Computed values

When antipolar orthorhombic (Pbca) ZrO2 with Si on 6.25% of the cation sites (stress-free, one quasi-random Zr30Si2O64 cell) is calculated with HSE06 on r²SCAN+rVV10 geometries (remark: not checked against measurements), the energy relative to the polar Pca21 phase is 37.1 meV per formula unit.
When Gd,Ti-codoped t-HfO2 (P42/nmc) with 6.25% Gd and 3.12% Ti on the cation sublattice and 1.56% of O sites vacant for charge compensation (stress-free, one quasi-random Hf29Gd2TiO63 cell) is calculated with HSE06 on r²SCAN+rVV10 geometries (remark: the same calculation in r2SCAN+rVV10 missed its lab check), the energy relative to the polar Pca21 phase is 20.6 meV per formula unit.